DFT results

- Y2ZnGa intermetallic (space group Amm2, #38): r2SCAN-L (remark: doubtful: it includes the strain energy of another functional's geometry) formation energy -0.52 eV/atom
- Ag2CuIn intermetallic (space group Pmm2, #25): DFT (r2SCAN) (remark: doubtful: it relaxed to a cell whose proportions differ from the given one's by over 8%) lowest optical phonon at the zone centre (negative if imaginary) 84.47 cm⁻¹
- titanium zinc indium oxide (Ti4ZnInO2) (space group P-6m2, #187), +1.2% equibiaxial strain in (10-10): r2SCAN+D3(BJ)-ATM+SOC volume 13.6 Å³/atom
- Ag2Tl intermetallic (space group Cm, #8), keeping the Ag2Al lattice: PET-OMat-S (machine-learned potential) (remark: without LO-TO splitting) highest zone-center phonon frequency 209 cm-1
- YSc3Zn4 intermetallic (space group P4/mmm, #123): DFT (PBEsol) lowest optical phonon at the zone centre (negative if imaginary) 45.24 cm⁻¹, resistivity from phonons at 300 K (in the basal plane) 44.52 μΩ cm, resistivity from phonons at 300 K (along c) 51.54 μΩ cm, electron-phonon coupling constant λ 0.439, electrons' mean free path at 300 K 2.845 nm
- Al3BN2P2 (space group P3m1, #156): hybrid DFT (HSE06) elastic Debye temperature 779.6 K
- scandium gallium nitride (ScGaN2) (space group Pmm2, #25): DFT (r2SCAN) formation energy -1.14 eV/atom
- palladium silver bromide (PdAg2Br6) (space group P-31m, #162): DFT (r2SCAN) (remark: doubtful: the gap is so narrow that the bands may be crossed or inverted) theoretical smallest direct gap 0.491 eV